Simulation summary

Calculations on Os on Zn's site in wurtzite ZnO in P63mc (net spin 1 μB at charge +3 and 0 μB at charge +2) with HISS (remark: this method missed its lab check) yield an E(3+/2+) - E_VBM of 1.30 eV and an E_CBM - E(3+/2+) of 2.16 eV.
Calculations on Be on Si's site next to Mg on Si's site in 4H-SiC in P63mc (on the hexagonal site of Si and the hexagonal site of Si, net spin 2 μB at charge 0 and 1 μB at charge -1, in a metastable form at charge -1) with HISS (remark: the spin is unsure; this method missed its lab check) yield an E(0/-) - E_VBM of 0.93 eV and an E_CBM - E(0/-) of 2.75 eV.
Calculations on a bismuth-on-zinc substitution (Bi_Zn) in ZnTe in F-43m (most favourable atomic arrangement for each defect charge) with r2SCAN meta-GGA (remark: not checked against measurements) yield an E(+/0) - E_VBM of 1.27 eV, a pressure coefficient of the (+1/0) charge transition level with respect to the valence band edge of -27 meV/GPa and a d[E_C − ε(+1/0)]/dP of 128 meV/GPa.
Calculations on a palladium-on-zirconium substitution (Pd_Zr) in ordered Hf0.5Zr0.5O2 in P2_1 (ordered alloy) with r²SCAN with HSE06 band edges (remark: less sure for a partly filled d or f shell; the carriers may be the host's own; a charge may not be stable; the host's gap may be too narrow) yield an E(3+/2+) - E_VBM of 0.48 eV and an E_CBM - E(3+/2+) of 5.23 eV.
Calculations on Co interstitial in a-GeO2 (average of the lowest-energy sites of the cells) with HSE06 on r²SCAN geometries (remark: not checked against measurements; a learned potential made the glass; inside a band) yield an E(3+/2+) - E_VBM of -0.16 eV.
With DD-RSH-CAM, we obtain for Ir on Ta's site in Ta3N5 in Cmcm (on the 8f site with 6 N neighbours at a mean 2.09 Å) (remark: spin-orbit coupling matters here, and is left out; less sure for a partly filled d or f shell; a charge may not be stable) an E(5+/4+) - E_VBM of 0.54 eV, an E_CBM - E(5+/4+) of 1.77 eV, an E(4+/3+) - E_VBM of 0.72 eV, an E_CBM - E(4+/3+) of 1.59 eV, an E(3+/2+) - E_VBM of 0.85 eV and an E_CBM - E(3+/2+) of 1.46 eV.
With HSE06 hybrid DFT, we obtain for Ba on Hf's site next to S on O's site in monoclinic HfO2 in P21/c (in its lowest form at each charge) (remark: its two charges lie on unlike sites or axes; not checked against measurements) an E(2+/0) - E_VBM of 2.32 eV, a pressure coefficient of the (+2/0) charge transition level with respect to the valence band edge of -1 meV/GPa and a d[E_C − ε(+2/0)]/dP of 1 meV/GPa.
Calculations on interstitial Co in cubic Sc2O3 in Ia-3 with DD-RSH-CAM (remark: a lower state may be missing; less sure for a partly filled d or f shell; a charge may not be stable; the host's gap may be too wide; this method missed its lab check) yield an E(+/0) - E_VBM of 6.74 eV, an E_CBM - E(+/0) of 0.54 eV, an E(0/-) - E_VBM of 6.97 eV, an E_CBM - E(0/-) of 0.31 eV, an E(-/2-) - E_VBM of 7.02 eV and an E_CBM - E(-/2-) of 0.26 eV.
With HSE06 hybrid DFT, we obtain for interstitial P in galena (PbS) in Fm-3m (remark: a lower state may be missing; spin-orbit coupling matters here, and is left out; this method missed its lab check) an E(3+/-) - E_VBM of 0.44 eV and an E_CBM - E(3+/-) of 0.37 eV.
Calculations on Ir on La's site in hexagonal La2O3 in P-3m1 with HSE06 hybrid DFT (remark: spin-orbit coupling matters here, and is left out; less sure for a partly filled d or f shell; r2SCAN misplaces the host's 4f levels; the host's gap may be too narrow) yield an E(2-/4-) - E_VBM of 4.09 eV and an E_CBM - E(2-/4-) of 1.15 eV.
Calculations on C on O's site next to a vacancy of O in alpha-Al2O3 in R-3c (net spin 0 μB at charge +2 and 1 μB at charge +1, in a metastable form at charge +1) with HISS (remark: it has rearranged away from the named sites; this method missed its lab check) yield an E(2+/+) - E_VBM of 3.81 eV and an E_CBM - E(2+/+) of 5.63 eV.
Calculations on a phosphorus-on-sulfur substitution (P_S) in zinc-blende ZnS in F-43m with DD-RSH-CAM (remark: not converged with the cell's size; this method missed its lab check) yield an E(+/0) - E_VBM of 0.95 eV and an E_CBM - E(+/0) of 3.15 eV.
Calculations on a rhenium-on-aluminum substitution (Re_Al) in YAG (Y3Al5O12) in Ia-3d (16a site, CN = 6 (O), d_avg = 1.92 Å) with r²SCAN with HSE06 band edges (remark: spin-orbit coupling matters here, and is left out; less sure for a partly filled d or f shell; a charge may not be stable; the host's gap may be too narrow) yield an E(0/-) - E_VBM of 5.47 eV, an E_CBM - E(0/-) of 0.78 eV, an E(-/2-) - E_VBM of 5.66 eV and an E_CBM - E(-/2-) of 0.60 eV.
Calculations on the complex formed by a hafnium-on-germanium substitution and a vacancy on the germanium sublattice (Hf_Ge–V_Ge) in alpha-quartz GeO2 (most favourable atomic arrangement for each defect charge) with DD-r²SCAN (remark: not checked against measurements) yield an E(0/-) - E_VBM of 3.89 eV.
With HSE06 hybrid DFT, we obtain for Y on Zr's site next to a vacancy of O in monoclinic ZrO2 in P21/c (in its lowest form at each charge) (remark: its two charges lie on unlike sites or axes; not checked against measurements) an E(+/0) - E_VBM of 3.89 eV, a pressure coefficient of the (+1/0) charge transition level with respect to the valence band edge of -5 meV/GPa and a d[E_C − ε(+1/0)]/dP of 2 meV/GPa.
Calculations on a phosphorus-on-magnesium substitution (P_Mg) in MgAl2O4 spinel in Fd-3m with HSE06 hybrid DFT (remark: a charge may not be stable; the host's gap may be too narrow) yield an E(+/0) - E_VBM of 5.28 eV, an E_CBM - E(+/0) of 1.90 eV, an E(0/-) - E_VBM of 5.48 eV and an E_CBM - E(0/-) of 1.71 eV.
Calculations on the complex formed by a fluorine-on-oxygen substitution and a fluorine-on-oxygen substitution (F_O–F_O) in wurtzite BeO in P6_3mc (most favourable atomic arrangement for each defect charge) with DD-r²SCAN (remark: the pair may not be bound; not checked against measurements) yield an E(2+/0) - E_VBM of 8.11 eV, a pressure coefficient of the (+2/0) charge transition level with respect to the valence band edge of 11 meV/GPa and a d[E_C − ε(+2/0)]/dP of 40 meV/GPa.
Calculations on fluorine in an interstitial position (F_i) in ordered Ga0.25Al0.75P in P-43m (ordered alloy) with DD-RSH-CAM (remark: a lower state may be missing; this method missed its lab check) yield an E(+/-) - E_VBM of 0.65 eV and an E_CBM - E(+/-) of 1.81 eV.
With PBEsol on r²SCAN geometries, we obtain for Ir interstitial in a-Ta3N5 (average of the lowest-energy sites of the cells) (remark: not checked against measurements; a learned potential made the glass) an E(3+/+) - E_VBM of 0.79 eV.
With HSE06 hybrid DFT, we obtain for free-standing BiOCl monolayer with P at the O site (remark: such values missed their lab check) an E(+/-) - E_VBM of 2.43 eV, an E_CBM - E(+/-) of 1.34 eV and a vacuum-aligned ε(+1/-1) of -5.75 eV.
With HSE06 hybrid DFT, we obtain for the complex formed by a nitrogen-on-oxygen antisite and hydrogen in an interstitial position (N_O–H_i) in Si2N2O in Cmc2_1 (most favourable atomic arrangement for each defect charge) (remark: not checked against measurements) an E(+/0) - E_VBM of 0.02 eV, a pressure coefficient of the (+1/0) charge transition level with respect to the valence band edge of 9 meV/GPa and a d[E_C − ε(+1/0)]/dP of 49 meV/GPa.
With G₀W₀@r²SCAN + r²SCAN relaxation energies, we obtain for platinum in an interstitial position (Pt_i) in c-BN (remark: a lower state may be missing; the guest may have taken a host atom's site; not converged with the cell's size; spin-orbit coupling matters here, and is left out; less sure for a partly filled d or f shell; an unsure finite-size correction; the host's gap may be too narrow; not checked against measurements) an E(2+/+) - E_VBM of 2.00 eV.
With r2SCAN meta-GGA, we obtain for a-C:H (36% H) containing one added Mg atom (average of the lowest-energy sites of the cells) (remark: not checked against measurements; the glass is a bond-switching model; charge or spin leaves the guest in some cells) an E(+/0) - E_VBM of 0.73 eV.
Calculations on an extra titanium atom in amorphous SiOₓ where x = 1.5 (average of the lowest-energy sites of the cells) with HSE06 on r²SCAN geometries (remark: not checked against measurements; the glass is a bond-switching model; charge or spin leaves the guest in some cells) yield an E(2+/+) - E_VBM of 1.32 eV and an E(+/0) - E_VBM of 2.09 eV.